DFT results

transition-state theory on HSE06-D3(BJ)//r2SCAN+rVV10 predicts that the reaction O-H* + (O)2Si(OEt)2* → (O)3Si(OEt)* + EtOH (later ligand exchange; following O-H* + Si(OEt)4 → O-Si(OEt)3* + EtOH and then O-H* + O-Si(OEt)3* → (O)2Si(OEt)2* + EtOH; the grafted Si is bonded to two O of the surface) on hydroxylated α-phase Al$_2$O$_3$(0001) at 15.3 bridging OH per nm² (cell area 1.37 nm²) (remark: r2SCAN+rVV10 missed its lab check on barriers) has a log10 of the rate constant of crossing the barrier in s⁻¹ (100 °C) of -2.0, a log10 of the rate constant of crossing the barrier in s⁻¹ (200 °C) of 1.2, a log10 of the rate constant of crossing the barrier in s⁻¹ (300 °C) of 3.2 and a log10 of the rate constant of crossing the barrier in s⁻¹ (400 °C) of 4.7.
optB88-vdW//rev-vdW-DF2 predicts that the reaction CH2CHCH2* → CH2CCH2* + H* on Si-terminated NiSi2(111) precovered with 2.6 Si per nm² (1.15 nm² cell) (remark: the same calculation in rev-vdW-DF2 missed its lab check on clean surfaces' barriers; the surface itself rearranges) has an activation barrier from the adsorbed reactant of 1.63 eV, a reverse activation barrier from the separately adsorbed products of 1.62 eV and an energy of the transition state less that on the clean surface, both relative to the gas of 0.41 eV.
r2SCAN+rVV10 + transition-state theory with a kT/h prefactor gives a Si dangling bond (backed by three Si, a centre of the Pb family) near the interface of SiO$_2$ on biaxially strained Si$_{0.75}$Ge$_{0.25}$(110) (in-plane lattice constant of Si) (0.9 Å into the Si0.75Ge0.25 from interface 1, total charge 0, reaction: Si-H + HF → Si-F + H2) (remark: one path at one site in one model; not checked against measurements) a log10 of the zero-point-corrected forward rate per second (at 125 °C) of -6.1, a log10 of the zero-point-corrected forward rate per second (at 400 °C) of 1.9, a log10 of the zero-point-corrected reverse rate per second (at 125 °C) of -14.3 and a log10 of the zero-point-corrected reverse rate per second (at 400 °C) of -2.9.
HSE06 ΔSCF on r2SCAN+rVV10 geometries gives an O atom (bonded to C; one of 2 alike) of intact adsorbed W(CO)6 on bare AlN(10-10) (coverage 1.08 per nm²) (remark: its lab check passed, but had no case like this; at best metastable, as a reacted form is lower; a bond of the surface opens) a core-level O 1s binding energy (from the vacuum level of the adsorbate-free surface, calibrated to one measured line) of 537.01 eV.
r2SCAN with a full core hole gives an O atom (neighbours In at 2.09 Å (which has 5 O), In at 2.17 Å (5 O), In at 2.19 Å (6 O), In at 2.35 Å (6 O)) in amorphous In-Zn oxide (In:Zn = 2:1) (defect-free, quenched sample 7, 1 eV broadening, energy scale calibrated to ZnO's measured peak) (remark: such values missed their lab check; a learned potential made the glass) an onset of the O K-edge absorption (where the cross-section reaches 0.25 Mb) of 531.66 eV, a centroid of the O K-edge absorption (over 528 to 548 eV) of 538.39 eV, a peak energy of the O K-edge absorption (1st of 3 peaks) of 533.4 eV, a peak energy of the O K-edge absorption (2nd of 3 peaks) of 536.4 eV and a peak energy of the O K-edge absorption (3rd of 3 peaks) of 538.3 eV.
r2SCAN meta-GGA gives a Ga$_{Sn}$-N$_{O}$ pair in rutile SnO$_2$ (charge +4, C1 symmetry, local vibrational mode: the 4th highest of 4 found about its light atoms, in a phonon gap) (remark: its lab check passed, but had no case like this) an isotope shift of the harmonic wavenumber (¹⁵N in place of ¹⁴N at the defect's N) of -2.9 cm-1 and an isotope shift of the harmonic wavenumber (¹⁸O in place of ¹⁶O at an O 1.27 Å from the defect's N) of -4.8 cm-1.
harmonic transition-state theory on rev-vdW-DF2 gives the reaction CH$_3$OH* → CH$_2$OH* + H* on Ru(10$\bar{1}$5) precovered with 2.2 TMM per nm² (1.35 nm² cell, tmm: trimethylenemethane) (remark: this method missed its lab check on clean surfaces' barriers; the layer has a lower arrangement that the search missed; the barrier may be far too high, as the path may not begin at the reactant's lowest pose; counts from the reactant's rearranged layer; the top may be too high, as its layer is in a higher form than the reactant's; the search may have missed a lower arrangement of the layer; any barrier to entering the layer is left out) a log10 of the reaction probability per collision from the gas (300 °C, if the layer doesn't block it) of -2.0.
PBEsol on r2SCAN+rVV10 geometries gives wurtzite GaN with Yb replacing Ga at the 180° domain wall on (21$\bar{3}$0) (kinked IDB*, kink spacing 2½ cells, migrating by kink motion, charge state 0, one defect per 87 Å² of wall) (remark: not checked against measurements) a barrier for the wall to step through the defect (easier direction) of 0.838 eV, a barrier for the wall to step through the defect (harder direction) of 0.849 eV, a highest overall climb for the wall to pass the defect (easier direction) of 1.208 eV, a highest overall climb for the wall to pass the defect (harder direction) of 1.274 eV and a barrier for the same area of wall without the defect of 1.095 eV.
HSE06 + transition-state theory with a kT/h prefactor predicts that an O vacancy near the amorphous SiO$_2$/β-Ga$_2$O$_3$($\bar{2}$01) interface (1.7 Å into the β-Ga2O3 from interface 1, total charge +1, reaction: H in the O vacancy → the vacancy + H on a nearby anion) (remark: one path at one site in one model; an end point may not be fully relaxed; not checked against measurements) has a log10 of the zero-point-corrected forward rate per second (at 125 °C) of -5.7, a log10 of the zero-point-corrected forward rate per second (at 400 °C) of 2.1, a log10 of the zero-point-corrected reverse rate per second (at 125 °C) of -5.8 and a log10 of the zero-point-corrected reverse rate per second (at 400 °C) of 2.1.
HSE06 on r2SCAN geometries predicts that a Ga atom (bonded to 4 O at 1.81 to 1.91 Å) (the lower in coupling of 2 such) in non-crystalline Ga-Zn oxide of metal composition Ga:Zn = 2:1 (defect-free, melt-quenched sample 7) (remark: such values missed their lab check; a learned potential made the glass) has a quadrupole coupling C_Q of ⁷¹Ga of -22.6 MHz.
DD-r2SCAN predicts that a H$_{i}$-O$_{i}$ pair in monoclinic HfO$_2$ (spin-polarized, total moment 1 μB at charge state -2 and 0 μB at charge state -3, not the lowest-energy structure but a metastable one at charge state -2) (remark: one charge is never the lowest (negative U); the pair isn't bound at some charges; the host also self-traps holes; such barriers missed their lab check, and real ones can be far lower) has a Marcus capture barrier (hole capture at charge -3) of 0.28 eV.
r2SCAN+rVV10 predicts that the etch step H(g) → H (on the site's neighbour Ge), with the surface's Ge-Ge parted (the first reaction of H• near the Si-Ge back bond of (*Ge)(*GeF)(*Si)SiF) on Si$_{0.5}$Ge$_{0.5}$(100)(2×1) with two F per dimer (one on each atom) (near the site: one Ge that starts bonded to Si at 2.39, Ge at 2.44, Ge at 2.44 and Ge at 2.45 Å, 1.22 nm² cell) (remark: one random arrangement of the alloy) has a length of the new Ge-H bond in the product of 1.56 Å.
PBE0-D3(BJ)/SMD//B3LYP-D4 with no outer waters gives the aqueous conversion of [Hf(C6H4O2)2(H2O)3] (distorted pentagonal bipyramidal, singlet, ligand bound by 4 phenolic O) to [Hf(C6H4O2)(C6H5O2)(OH)(H2O)3] (pentagonal bipyramidal, singlet, ligand bound by 3 phenolic O, protonated at phenolic O) (balanced by liquid water; ligand, in any protonation state: catecholate) (remark: not checked against measurements) a standard Gibbs energy change at 25 °C of 11.8 kJ/mol.
r2SCAN meta-GGA gives an O atom (bonded to 2 In and 2 Zn; 3.58 Å from the defect) at an O vacancy (charge +2; the missing O was bonded to 1 In and 3 Zn; nearest metals Zn at 1.8 Å, In at 2.5 Å, Zn at 2.5 Å, Zn at 2.6 Å and In at 3.3 Å) in amorphous In-Zn oxide (In:Zn = 1:2) (remark: such values missed their lab check; a learned potential made the glass; includes a lasting rearrangement of the glass) a quadrupole coupling C_Q of ¹⁷O of 2.93 MHz and a field-gradient asymmetry η of 0.41.
PBEsol on HSE06 geometries predicts that O on As's site next to Si on As's site in zinc-blende GaAs in F-43m (charge -1, spin 1/2, about C1 symmetry, nucleus: Ga with 3 As at 2.46 to 2.47 Å, with the most spin) (remark: this charge is never the stable one) has a net spin on the atom (in its Voronoi cell) of 0.303 electrons.
r2SCAN on r2SCAN+rVV10 geometries gives one Ne atom in amorphous Y2Si2O7 (at one cell's lowest site, centred 2.5 Å from the nearest atom of the undisturbed glass, closest contact Ne to O 2.59 Å) (remark: not checked against measurements; a learned potential made the glass) a solution energy (from the free gas, negative if bound) of 0.13 eV.
r2SCAN meta-GGA predicts that ZnTe (F-43m) with Al on 3.12% of the Zn sites (5.6×10²⁰ cm⁻³) (periodic array of neutral dopants, at the undoped r2SCAN+rVV10 lattice) (remark: not checked against measurements; rough, as the carriers share unlike valleys) has a mean linear lattice strain if the cell were freed of 0.240 %, a linear lattice strain per dopant density of 4.33 Å³ and a theoretical change in the band gap from the dopants' lattice strain alone of -0.037 eV.
ωB97X-D3(BJ) predicts that the gas-phase oxidative addition RhCp + SiHCl3 → RhH(SiCl3)Cp has a Hirshfeld charge on the Rh in the first reactant of 0.23 e, a Si-H distance (reacting bond in the second reactant) of 1.47 Å, a Si-H Mayer bond order (reacting bond in the second reactant) of 0.94 and a Hirshfeld charge on the Si in the second reactant of 0.35 e.
LAK on r2SCAN geometries predicts that an O atom (bonded to 3 In and 1 Ga; 2.98 Å from the defect) at an O vacancy holding one H (charge -1; as H on metal; the missing O was bonded to 2 In and 2 Ga; nearest metals Ga at 1.8 Å, In at 2.3 Å, In at 2.6 Å, Ga at 3.4 Å and Ga at 3.5 Å) in non-crystalline In-Ga oxide of metal composition In:Ga = 3:1 (remark: such values missed their lab check; a learned potential made the glass; the structure isn't a minimum in HSE06; it may ionize in a larger cell; metals trap two of the electrons, and in HSE06 such forms are almost never as stable as charge +1; includes a lasting rearrangement of the glass) has a quadrupole coupling C_Q of ¹⁷O of -3.07 MHz.
r2SCAN meta-GGA predicts that an O atom (bonded to 2 In and 2 Zn; 3.24 Å from the defect) at an O vacancy (charge +2; the missing O was bonded to 3 In and 1 Zn; nearest metals Zn at 2.4 Å, In at 2.4 Å, In at 2.5 Å, In at 2.7 Å and In at 2.9 Å) in amorphous 1:3:6 indium-gallium-zinc oxide (remark: not checked against measurements; a learned potential made the glass; includes a lasting rearrangement of the glass; without the cell's charged background, about 0.2 eV higher per unit of positive charge; with the core hole its sign may differ) has an initial-state O 1s binding-energy shift (relative to its element's mean in the defect-free film) of -0.21 eV and an initial-state O 1s binding-energy shift (relative to the same atom without the defect) of 0.32 eV.
r2SCAN meta-GGA predicts that Be$_{i}$ diffusion in TaSi$_2$ in P6$_2$22, no. 180 (remark: not checked against measurements) has a migration barrier (along [100]) of 1.77 eV, a migration barrier (in all three dimensions) of 2.26 eV and a solution energy at the highest saddle (against bulk Be) of 3.54 eV.
HSE06 ΔSCF on r2SCAN+rVV10 geometries gives a surface O atom (bonded to H and Si, and to Al of the adsorbate; donating an H bond to O; level with the adsorbate-free surface's top heavy atom) beside the adsorbed product of the step O-H* + AlMe3 → O-AlMe2* + CH4 on low quartz SiO$_2$(10$\bar{1}$0) with 7.6 vicinal hydroxyls per nm² (surface concentration Γ = 0.76 nm⁻²) (remark: its lab check passed, but had no case like this; the product may have lower forms) a core-level O 1s binding energy (from the vacuum level of the adsorbate-free surface, calibrated to one measured line) of 539.25 eV and a core-level O 1s binding-energy shift (relative to the substrate's own line) of 1.16 eV.
r2SCAN+rVV10//rev-vdW-DF2 gives the reaction Mo(CH2CHCH2)Cp(CO)2* → Mo(CH2CHCH2)(CO)2* + (Cp)* on Mo(110) precovered with 9.1 NH per nm² (supercell area of 1.75 nm²) (remark: the same calculation in rev-vdW-DF2 missed its lab check on clean surfaces' barriers; the layer has a lower arrangement that the search missed; the layer rearranges into a higher form than its reference, and a lower one may exist; a lower path may have been missed; DFT didn't follow the whole path) an activation barrier from the adsorbed reactant of 3.04 eV and an energy of the transition state relative to the gas-phase reactant of -0.54 eV.
r2SCAN+rVV10 gives SiH3(NMe2) adsorbed on bare monoclinic WO3(001) (coverage 0.92 per nm², reacted: its Si on 1 O, rearranged, and in the adsorbate 1 Si-H bond opened and 1 N-H bond formed) (remark: not checked against measurements; electrons probably enter the slab's conduction band, so it's sensitive to the cell and method; other products may be lower) a reactive adsorption energy from the gas (negative if exothermic) of -3.01 eV.